When an In atom (bonded to 6 O at 2.14 to 2.52 Å) in a-In–Ga–Zn–O with cation ratio In:Ga:Zn = 1:1:4 (defect-free, quenched sample 6) is calculated with r2SCAN with semicore states (remark: such values missed their lab check, which had only other elements; a learned potential made the glass), the ¹¹⁵In NMR quadrupolar coupling parameter C_Q is 219 MHz.